Computed values

Within DFT (r2SCAN), the Li_Ag defect in PtAg2Cu3 [No. 47] (site fraction 1/12) is found to have a substitution energy E_sub of -0.88 eV.
Within DFT (r2SCAN), the Au_Cu defect (site 2 of 4) in MnCu6Ga [No. 38] (site fraction 1/24) is found to have a substitution energy E_sub of -0.06 eV.
Within PET-MAD-S 1.6 (machine-learned potential), B substituting for Si (site 2 of 5) in SnSi4 [Cm] (1 in 24) is found to have a substitution energy E_sub of 0.60 eV.
Within DFT (r2SCAN), the P_Sb defect (site 3 of 4) in In3GaAl2Sb6 [No. 25] (site fraction 1/24) is found to have a substitution energy E_sub of -0.29 eV.